Computed values

wurtzite gallium(III) nitride (space group No. 186), Ca substituting for Ga next to Sn substituting for Ga (Ca_Ga–Sn_Ga), charge +1, spin 1/2, about C1 symmetry, nucleus: Ga with 4 N at 1.93 to 1.95 Å, 4.65 Å from the atom with the most spin / DD-PBE0 on HSE06 geometries (remark: the sign means little, as η is near 1) / quadrupole coupling eQVzz/h of ⁶⁹Ga 4.83 MHz
beta-gallia, Li substituting for Ga (Li_Ga), charge 0, spin 1, on the Ga site with 4 O at a mean 1.84 Å, about C1 symmetry, nucleus: Ga with 4 O at 1.82 to 1.89 Å, 3.54 Å from the atom with the most spin / r2SCAN on HSE06 geometries / quadrupole coupling eQVzz/h of ⁶⁹Ga -22.5 MHz / net spin on the atom (in its Voronoi cell) -0.007 electrons